DFT results

crystal	system	method	remark	thermodynamic threshold (T = 0 K) [eV]
gas-phase dissociative ionization e⁻ + Se(NH2)(OiPr) → Se(OiPr)⁺ + NH2 + 2 e⁻	-	r2SCAN-D4//ωB97X-D3(BJ)	not checked against measurements	10.66
dissociative (e,2e) reaction of gas-phase AlH(NH$_{3}$) leading to neutral Al(NH$_{3}$) and the H⁺ ion	-	ωB97M-V//ωB97X-D3(BJ)	not checked against measurements; a structure keeps a stray imaginary mode	16.60
gas-phase dissociative ionization e⁻ + V(iPr)Cl3 → V(iPr)Cl2⁺ + Cl + 2 e⁻	-	ωB97M-V//ωB97X-D3(BJ)	not checked against measurements	11.40
O-loss channel forming RuCl4⁻ in DEA to gaseous RuOCl4	-	ωB97M-V//ωB97X-D3(BJ)	not checked against measurements; unsure, as CCSD(T) disagrees	-1.36
dissociative (e,2e) reaction of gas-phase CH$_{2}$FCF$_{3}$ leading to neutral CH$_{2}$FCF$_{2}$ and the F⁺ ion	parent molecule: 1,1,1,2-tetrafluoroethane	PBE0-D3(BJ)//ωB97X-D3(BJ)	-	22.63
gas-phase dissociative electron attachment e⁻ + ScHEt2 → ScEt2 + H⁻	-	CCSD(T)//ωB97X-D3(BJ)	not checked against measurements	2.63
dissociative (e,2e) reaction of gas-phase AlH(PH$_{3}$) leading to neutral Al(PH$_{3}$) and the H⁺ ion	-	B2GP-PLYP-D3(BJ)//ωB97X-D3(BJ)	not checked against measurements	16.48
Cl⁻ formation from gaseous ZrHCl$_{2}$ by electron-induced ion-pair dissociation, leaving ZrHCl⁺	-	B2GP-PLYP-D3(BJ)//ωB97X-D3(BJ)	not checked against measurements	8.89
reaction SnCl$_{2}$(OH)(g) + e⁻ → SnCl$_{2}$(g) + OH⁺(g) + 2e⁻	-	r2SCAN-D4//ωB97X-D3(BJ)	not checked against measurements	14.94
the gas-phase dissociative electron attachment e⁻ + SbI3 → SbI2 + I⁻	-	PBE0-D3(BJ)//ωB97X-D3(BJ)	not checked against measurements	-0.87
O⁺ + Cr + 2e⁻ channel in the electron ionization of gas-phase CrO	-	B2GP-PLYP-D3(BJ)//ωB97X-D3(BJ)	not checked against measurements; spin-contaminated	17.61
Mg(allyl)(g) + e⁻ → Mg(g) + allyl⁻(g)	-	r2SCAN-D4//ωB97X-D3(BJ)	not checked against measurements	0.43
reaction IrBr(CO)$_{3}$(g) + e⁻ → IrBr(CO)$_{2}$(g) + CO⁺(g) + 2e⁻	-	CCSD(T)//ωB97X-D3(BJ)	not checked against measurements	15.45
gas-phase dissociative ionization e⁻ + FeCp2 → FeCp⁺ + Cp + 2 e⁻	-	B2GP-PLYP-D3(BJ)//ωB97X-D3(BJ)	not checked against measurements	11.42
gas-phase dissociative ionization e⁻ + Zr(MeCp)Me → Zr(MeCp)⁺ + CH3 + 2 e⁻	-	ωB97M-V//ωB97X-D3(BJ)	not checked against measurements	8.38
gas-phase dissociative electron attachment e⁻ + Sn(OEt) → Sn + OEt⁻	-	r2SCAN-D4//ωB97X-D3(BJ)	not checked against measurements; an atom's spin-orbit lowering may be too small	1.54
gas-phase ion-pair formation e⁻ + GaMeCl → GaMe⁺ + Cl⁻ + e⁻	-	r2SCAN-D4//ωB97X-D3(BJ)	not checked against measurements	7.32
gas-phase dissociative ionization e⁻ + IrCp(CO)(py) → IrCp(CO)⁺ + pyridine + 2 e⁻	py: pyridine	B2GP-PLYP-D3(BJ)//ωB97X-D3(BJ)	not checked against measurements	9.02
H⁻ formation from gaseous MgHCl by electron-induced ion-pair dissociation, leaving MgCl⁺	-	CCSD(T)//ωB97X-D3(BJ)	not checked against measurements	9.93
the gas-phase ion-pair formation e⁻ + GaCl3(NH3) → GaCl2(NH3)⁺ + Cl⁻ + e⁻	-	PBE0-D3(BJ)//ωB97X-D3(BJ)	not checked against measurements	7.57
the gas-phase dissociative electron attachment e⁻ + Sb(OEt)3 → Sb(OEt)2 + OEt⁻	-	B2GP-PLYP-D3(BJ)//ωB97X-D3(BJ)	not checked against measurements	1.68
the gas-phase dissociative ionization e⁻ + ZnEt(NHtBu) → Zn(NHtBu) + C2H5⁺ + 2 e⁻	-	r2SCAN-D4//ωB97X-D3(BJ)	not checked against measurements	11.02
Si(NiPr$_{2}$)⁻ + H dissociation channel of electron attachment to an isolated SiH(NiPr$_{2}$) molecule	-	PBE0-D3(BJ)//ωB97X-D3(BJ)	not checked against measurements; a ground state's spin is unsure	2.84
dissociative electron attachment to gas-phase RuH(CO)$_{2}$ yielding H⁻ and Ru(CO)$_{2}$	-	PBE0-D3(BJ)//ωB97X-D3(BJ)	not checked against measurements	2.06